{"formula": "Mo2W2SeS7", "sg": "Cm", "case": "(100)-plane biaxial strain: +1%", "xc": "PBE+D3(BJ)", "volume per atom [Å3/atom]": 17.9}
{"formula": "monostrontium ruthenate", "sg": "Cmcm", "xc": "SevenNet-0 (machine-learned potential)", "ΔHf [eV/atom]": -1.77}